Pd₂PtAl (space group P4/mmm, #123); r²SCAN; formation energy from the elements -0.59 eV per atom
Ba2CuAgCd2S5 (space group Cm); HSE; formation energy from the elements -1.19 eV per atom
In₃AsS₃ (space group Cm, #8); MS-PBEl (remark: doubtful: it includes the strain energy of another functional's geometry); formation energy from the elements -0.42 eV per atom
V₂TaWGe₈ (space group P-1, #2); optB88-vdW; formation energy from the elements 0.08 eV per atom
SrCaSn2N4 (space group P4mm); r²SCAN; formation energy from the elements -0.40 eV per atom
TaNbRu4Co2 (space group I4/mmm); r²SCAN; formation energy from the elements -0.12 eV per atom
Al₆P₅As (space group P-4m2, #115); SCAN (remark: doubtful: it includes the strain energy of another functional's geometry); formation energy from the elements -0.72 eV per atom
Zr2Ti2Pd3PtSi4 (space group Fmm2); PET-OMat-S (machine-learned potential); formation energy from the elements -0.76 eV per atom
Na2BaP2 (space group I4/mmm); SCAN+rVV10; formation energy from the elements -0.77 eV per atom
GaB₃N₃As (space group P3m1, #156); PET-OMAD-S (machine-learned potential); formation energy from the elements -0.26 eV per atom
K₂LiIrH₆ (space group P-3m1, #164); HSE; formation energy from the elements -0.53 eV per atom
Ni2SnGe3 (space group Pn-3m); MACE-MPA-0 (machine-learned potential); formation energy from the elements -0.13 eV per atom
Cd2YPO6 (space group R-3); MACE-MPA-0 (machine-learned potential); formation energy from the elements -2.09 eV per atom
Pd3S2 (space group R32); rSCAN (remark: doubtful: it includes the strain energy of another functional's geometry); formation energy from the elements -0.28 eV per atom
GaAlPSb (space group P3m1, #156); RPA@r2SCAN; formation energy from the elements -0.42 eV per atom
B20 RuGe; GGA-PBEsol; formation energy from the elements -0.32 eV per atom
Sn₃SiGe₄ (space group R3m, #160); HSE; formation energy from the elements 0.12 eV per atom
Mg3ZnAl3Ge2 (space group P-62m); PET-MAD-S 1.6 (machine-learned potential); formation energy from the elements -0.12 eV per atom
cobalt diantimonide (space group I4/mcm, #140); r²SCAN; formation energy from the elements 0.31 eV per atom; vs measured: CoSb2 (P21/c): formation enthalpy -13 kcal/mol (single crystal, 298 K)
HfV₅W₂ (space group I4/mmm, #139); PET-MAD-S 1.6 (machine-learned potential); formation energy from the elements 0.02 eV per atom
Mo₃Si₄ (space group I4/mmm, #139); HSE; formation energy from the elements -0.47 eV per atom
Ga₂AlIn₄P₇ (space group Imm2, #44); HSE; formation energy from the elements -0.43 eV per atom
SrAc₂S₂H₄ (space group I4/mmm, #139); HSE; formation energy from the elements -1.36 eV per atom
Cu2ZnGeSeS2Te (space group Cm); GAM; formation energy from the elements -0.22 eV per atom